Simulation summary

crystal  symmetry  case  functional  remark  result
AsSr4  Pm-3m  -  PBEsol  doubtful: the average over energy may be far from the value at the Fermi level itself, and can even change the other way  DOS within ~0.2 eV of EF 1.187 states/eV per atom
TiRh5  Cmmm  +2% uniaxial strain along [001]  HISS  -  DOS within ~0.2 eV of EF 0.572 states/eV per atom; strain energy per atom 5.193 meV/atom; axial stress under uniaxial loading (tensile positive) 6.079 GPa
Al2PSb  R-3m  -  PBEsol  -  DOS within ~0.2 eV of EF 0.362 states/eV per atom; Voigt–Reuss–Hill shear modulus 28.03 GPa; Young's modulus E in the Hill approximation 75.62 GPa; ν (Hill average) 0.349; polycrystalline longitudinal elastic wave velocity vl 5.215 km/s; transverse elastic wave velocity in the polycrystal 2.513 km/s
CaCdGa3  I-4m2  -  HSE06  -  DOS within ~0.2 eV of EF 0.173 states/eV per atom
C15 Cr2Nb  -  -0.8% uniaxial strain along [001]  r2SCAN  -  DOS within ~0.2 eV of EF 0.995 states/eV per atom; strain energy per atom 0.358 meV/atom; axial stress under uniaxial loading (tensile positive) -1.069 GPa
Mn2FeSn  F-43m  -  PBEsol+SOC  -  DOS within ~0.2 eV of EF 0.860 states/eV per atom; largest on-site spin moment 3.152 Bohr magnetons; magnitude of the largest atomic orbital magnetic moment 0.066 Bohr magnetons
AgMnO2  C2/m  +2% biaxial strain in the (100) plane  LDA  not the ground state  DOS within ~0.2 eV of EF 0.275 states/eV per atom; average electron speed at the Fermi level 2.070 10⁵ m/s; spin polarisation near the Fermi level 14.97 %; largest on-site spin moment 3.551 Bohr magnetons
AlLa3Y2  P4/mmm  on the lattice of MgLa3Y2  mBEEF  -  DOS within ~0.2 eV of EF 1.315 states/eV per atom
NbSi4TiZr2  Pm  -  r2SCAN  -  DOS within ~0.2 eV of EF 0.419 states/eV per atom
LaSn2  Fd-3m  -  HSE06  -  DOS within ~0.2 eV of EF 0.818 states/eV per atom
V2CIn  P63/mmc  -  PBEsol  -  DOS within ~0.2 eV of EF 0.620 states/eV per atom
InLi2  I4/mmm  on the lattice of Mg2In  rev-vdW-DF2  -  DOS within ~0.2 eV of EF 0.358 states/eV per atom
IrSr2  Fm-3m  -  r2SCAN  doubtful: the average over energy may be far from the value at the Fermi level itself, and can even change the other way  DOS within ~0.2 eV of EF 0.886 states/eV per atom
Ga2MgSrZn  I-4m2  -0.75% biaxial strain in the (110) plane  r2SCAN  -  DOS within ~0.2 eV of EF 0.384 states/eV per atom; strain energy per atom 0.883 meV/atom; average in-plane normal stress (+ tensile, − compressive) -0.815 GPa
CaLuS2  P4/mmm  -  WC  -  DOS within ~0.2 eV of EF 0.280 states/eV per atom; average electron speed at the Fermi level 8.109 10⁵ m/s
Al2Pt5Sc  I4/mmm  on the lattice of YPt5Al2  LDA  -  DOS within ~0.2 eV of EF 0.216 states/eV per atom